First-principles data

| crystal | symmetry | system | theory | remark | E_f [eV/atom] | expt. |
|---|---|---|---|---|---|---|
| gamma-MoC | P-6m2 | - | BLYP | - | -0.2 | formation enthalpy -8.4 kJ/mol (simple hexagonal, 298 K) |
| Ba6 O10 Si1 Ti1 | I-42m | - | DFT-PBEsol | - | -3.0 | - |
| Ag2Ga2SSe3 | P3m1 | - | PBE+D3(BJ) | - | -0.1 | - |
| Nb1 Pt1 S2 Se2 | C2/m | - | r2SCAN+rVV10 | doubtful: it includes the strain energy of another functional's geometry | -0.6 | - |
| BaHfPBi | R3m | - | PET-MAD-S 1.6 (machine-learned potential) | - | -1.0 | - |
| Al2 As6 In5 Sb1 | Imm2 | - | SCAN | doubtful: it includes the strain energy of another functional's geometry | -0.4 | - |
| Fe1 La1 O6 Sr3 | R-3c | - | PBE+U | - | -2.9 | - |
| Ba1 Hf1 O6 Sr1 Zr1 | F-43m | - | SCAN | - | -3.7 | - |
| ordered MoS0.5Se1.5 | P3m1 | - | DFT (r2SCAN) | doubtful: it includes the strain energy of another functional's geometry | -0.8 | - |
| CuZn4O5 | Imm2 | - | MACE-MPA-0 (machine-learned potential) | - | -1.3 | - |
| Mo3 Nb1 S6 Se2 | Pm | - | vdW-DF-cx | doubtful: it includes the strain energy of another functional's geometry | -1.1 | - |
| Cu2 Pt1 | I4/mmm | - | DFT (r2SCAN) | doubtful: it includes the strain energy of another functional's geometry | -0.1 | - |
| Pb1 S5 Zn4 | I-4m2 | - | PET-MAD-S 1.6 (machine-learned potential) | - | -0.9 | - |
| Sr2TiSnO6 | P4/mmm | - | DFT (r2SCAN) | doubtful: it includes the strain energy of another functional's geometry | -3.0 | - |
| Cd1 Mg1 O4 Zn2 | P1 | - | PBEsol+D3 | - | -1.8 | - |
| C1 N3 Nb4 | P3m1 | P3m1 configuration, 12% heteroatomic pairs | DFT (r2SCAN) | - | -1.0 | - |
| lutetium tantalate | P-4m2 | - | DFT-PBEsol | - | -3.1 | - |
| Be1 C1 Sn1 Te1 | I212121 | - | DFT-PBE | doubtful: it includes the strain energy of another functional's geometry | 0.5 | - |
| N6 Ti1 Zr5 | P-3m1 | - | SevenNet-l3i5 (machine-learned potential) | - | -1.7 | - |
| Hf2 Se1 Te7 W2 | P3m1 | - | MACE-MPA-0 (machine-learned potential) | doubtful: it includes the strain energy of another functional's geometry | -0.4 | - |
| YTaCl8 | P2 | - | DFT-PBEsol | doubtful: it includes the strain energy of another functional's geometry | -1.9 | - |
| lead scandium tantalate | Pmm2 | - | r2SCAN+rVV10 | doubtful: it includes the strain energy of another functional's geometry | -2.7 | - |
| Co1 Ir1 Si4 | P4/mmm | - | DFT-PBEsol | - | -0.5 | - |
| S5 Ta1 V1 | Pm | - | PW91 | doubtful: it includes the strain energy of another functional's geometry | -0.7 | - |
| Ba2 Ni3 O8 Zr2 | I4/mmm | - | DFT-PBEsol | - | -1.9 | - |
| palladium antimonide | F-43m | - | RPBE | - | -0.1 | - |
| W3MoS8 | P-6m2 | - | PET-MAD-S 1.6 (machine-learned potential) | doubtful: it includes the strain energy of another functional's geometry | -0.9 | - |
| rock-salt InN | Fm-3m | - | DFT (LDA) | - | 0.0 | InN (P63mc): formation enthalpy -4.8 kcal/mol (298 K) |
| R-niobium(V) oxide | - | - | PBE+D2 | doubtful: it includes the strain energy of another functional's geometry | -2.7 | Nb2O5 (phase not stated): formation enthalpy -2.869 eV/atom (298 K) |
| KBiO2 | P4mm | - | PBE+D3(BJ) | - | -1.2 | - |
| Al3 N5 Y2 | R-3m | - | MACE-MPA-0 (machine-learned potential) | - | -1.2 | - |
| Sn4HfGe3 | P3m1 | - | AM05 | doubtful: it includes the strain energy of another functional's geometry | 0.3 | - |